First-principles data

According to DFT-PBE, the (100) surface of PdAg3 in I4/mmm (4.1 Å film) has a work function of 4.64 eV.
According to MACE-MPA-0 (machine-learned potential), a (100)-oriented surface of intermetallic FeCo2Ni2 in C2/m, no. 12 (10.6 Å thick film) has a surface energy of 2.41 J/m².
At the DFT-PBEsol level, SiCO4 in C2221, no. 20 shows a lowest optical phonon at the zone centre (negative if imaginary) of 107.2 cm⁻¹ and a mean electronic relative permittivity of 2.780.
According to HSE06@PBE, a (010)-oriented surface of lithium aluminum gallium oxide Li3Al2GaO6 in C2/m, no. 12 (12.8 Å thick film) has a calculated band gap of 5.17 eV.